{"formula": "La2AgAu4Al3", "sg": "P-4m2, no. 115", "xc": "r2SCAN", "unscreened free-carrier plasma energy ħω_p [eV]": 4.22, "minimum Drude plasma frequency over polarization directions [eV]": 2.95, "energy of the lowest plasmon mode [eV]": 11.22, "localized surface plasmon resonance quality factor −ε_1/ε_2 at 633 nm": 0.44, "fraction of incident sunlight absorbed by an opaque specimen [%]": 36, "VLT (10 nm film) [%]": 33}